DFT results

Q: What does DFT (r2SCAN) give for BaSr4Co2N4 (P4/ncc, no. 130)?
A: The electron density of states mass is 2.3 m_e, the effective density of conduction states at 300 K is 8.8e+19 per cm³, the distance to the next conduction band of its spin is 0.01 eV, the hole density of states mass is 17 m_e, the effective density of valence states at 300 K is 1.8e+21 per cm³ and the distance to the next valence band of its spin is 0.00 eV.

Q: What does DFT (r2SCAN) give for NiSeS (P2_13, no. 198)?
A: The electron density of states mass is 6.1 m_e, the effective density of conduction states at 300 K is 3.8e+20 per cm³, the distance to the next conduction band of its spin is 0.00 eV, the hole mass is 1.3 m_e, the hole density of states mass is 2.0 m_e and the effective density of valence states at 300 K is 6.9e+19 per cm³.